Simulation summary

When an isolated slab with 5 metal-atom layers built from bulk ferroelectric Pca21 Hf0.5Zr0.5O2 in the (111) orientation (P ∥ c, alternating Hf/Zr planes, 1 HF(ads)/45 Å² on each face) is calculated with r2SCAN+rVV10 (remark: not checked against measurements), the mean bond length of F bound to 1 cation (at the polarization's negative face) is 1.96 Å, the mean Bader charge of F bound to 1 cation (at the polarization's negative face) is -0.72 e, the average M–O_2c bond length on the negative polar face is 1.99 Å, the mean Bader charge q_B of oxygen with 2 cation neighbours at the negatively polarised face is -1.25 e, the average M–O_3c bond length on the negative polar face is 2.13 Å and the mean Bader charge q_B of oxygen with 3 cation neighbours at the negatively polarised face is -1.32 e. We ran r2SCAN+rVV10 on an isolated AlN(0001) slab of 3 cation planes built from the P6_3mc wurtzite phase (2×2 surface unit cell, area 33 Å², 3 F⁻ added to the positively charged face and an equal number of H⁺ to the negatively charged face) (remark: not checked against measurements) and found that its mean bond length of F bound to 1 cation (at the polarization's positive face) is 1.66 Å, its mean Bader charge of F bound to 1 cation (at the polarization's positive face) is -0.86 e, its mean bond length of fluorine with 2 cation neighbours on the positively polarised face is 1.91 Å, its average Bader charge of 2-fold coordinated F on the positive polar surface is -0.89 e, its mean bond length of nitrogen with 4 cation neighbours on the positively polarised face is 1.90 Å and its average Bader charge of 4-fold coordinated N on the positive polar surface is -2.39 e. When a free-standing (0001) film of 8 cation layers cut from α (corundum, R-3c) Al2O3 (indexed on a 4.8 × 4.8 × 13.0 Å cell, with 1 × (O replaced by 2 F) on each face per 20 Å² cell) is calculated with r2SCAN+rVV10 (remark: not checked against measurements), the average cation–F bond length for surface F coordinated to 1 cation is 1.63 Å, the Bader charge averaged over surface F atoms with 1 cation–F bond is -0.83 e, the average bond length d_avg of surface F coordinated to 3 metal atoms is 1.95 Å, the average Bader charge on surface F atoms bonded to 3 cations is -0.91 e, the average bond length d_avg of surface O coordinated to 3 metal atoms is 1.80 Å and the average Bader charge on surface O atoms bonded to 3 cations is -1.65 e. We ran r2SCAN+rVV10 on a free-standing (100) film of 6 cation layers cut from brookite (Pbca) TiO2 (indexed on a 9.2 × 5.4 × 5.1 Å cell, with 3 HF taken up on each face per 28 Å² cell) (remark: not checked against measurements) and found that its average cation–F bond length for surface F coordinated to 1 cation is 1.80 Å, its Bader charge averaged over surface F atoms with 1 cation–F bond is -0.65 e, its average bond length d_avg of surface F coordinated to 2 metal atoms is 1.99 Å, its average Bader charge on surface F atoms bonded to 2 cations is -0.71 e, its average bond length d_avg of surface O coordinated to 3 metal atoms is 1.95 Å and its average Bader charge on surface O atoms bonded to 3 cations is -1.16 e.